Calculated properties

isolated slab of 6 cation layers cleaved from bulk rutile GeO2 (P42/mnm) along the (110) plane, 2×1 cell, bare, doped with 2 N for O and 1 O vacancy per 36 Å² cell, dopants in the second cation layer
functional: r2SCAN+rVV10
remark: not checked against measurements
nitrogen incorporation energy with uptake of NH3 and release of H2O: 2.433 eV per N
ΔE_vac(doped) − ΔE_vac(undoped) with ΔE_vac taken as dopant-side face minus far face: -1.67 eV

freestanding (111)-oriented monoclinic ZrO2 (P21/c) thin film with a thickness of 6 cation layers, bare, doped with 2 N for O and 1 O vacancy per 49 Å² cell, dopants in the middle layers
functional: LDA on r2SCAN+rVV10 geometries
remark: not checked against measurements
nitrogen incorporation energy with uptake of NH3 and release of H2O: 3.163 eV per N
magnitude of the change in the vacuum-level step ΔE_vac due to doping: 0.00 eV